PET-OMat-S (machine-learned potential) predicts that Ru2YSi2 (space group I4/mmm) (8 GPa) has a lowest ω_opt(Γ) (< 0 if imaginary) of 150.1 cm-1.
PET-OMAD-S (machine-learned potential) gives Cs5Cl4I (space group P4/mmm) a lowest ω_opt(Γ) (< 0 if imaginary) of -37.42 cm-1.
rigid-ion Morse (force field) predicts that cubic perovskite TiSrO3 (applied [110]–[001] shear of +2.25%) has a lowest ω_opt(Γ) (< 0 if imaginary) of 161.1 cm-1.
PBE+D3 gives a 2D form of SnO (in-plane εxx = εyy = +1.6%) a lowest ω_opt(Γ) (< 0 if imaginary) of 89.08 cm-1.
DFT (PBEsol) predicts that 2H-SiC (space group P63mc) (applied [0001]–[1-100] shear of +1.12%) has a lowest ω_opt(Γ) (< 0 if imaginary) of 253.4 cm-1, a mean electronic dielectric constant ε∞ of 7.130 and a long-wavelength index of refraction (isotropic average) of 2.670. Measurements on unstrained SiC (2H, P63mc) find an electronic permittivity of 6.51 (in the basal plane) and a refractive index of 2.6686 (at 500 nm).
PW91 predicts that TiSiO4 (space group Cmmm) has a lowest ω_opt(Γ) (< 0 if imaginary) of 52.94 cm-1.
WC predicts that NiHfSi2 (space group P4/mmm) has a lowest ω_opt(Γ) (< 0 if imaginary) of -73.26 cm-1.
DFT (PBEsol) predicts that alpha-WC (under biaxial strain of -1.5% in the (0001) plane) has a lowest ω_opt(Γ) (< 0 if imaginary) of 604.8 cm-1.
SevenNet-l3i5 (machine-learned potential) predicts that CsO (space group Immm) (in the RbO lattice) has a lowest ω_opt(Γ) (< 0 if imaginary) of 79.83 cm-1.
DFT (PBEsol) gives cubic perovskite PbRbI3 a lowest ω_opt(Γ) (< 0 if imaginary) of -32.15 cm-1 and a ne − no of 0.000.
PET-OMat-S (machine-learned potential) predicts that VLiOS (space group P3m1) (remark: doubtful: it relaxed to a cell whose proportions differ from the given one's by over 8%) has a lowest ω_opt(Γ) (< 0 if imaginary) of 95.32 cm-1.
MACE-MPA-0 (machine-learned potential) predicts that HfGe2Si3N8 (space group Pm) has a lowest ω_opt(Γ) (< 0 if imaginary) of 80.68 cm-1.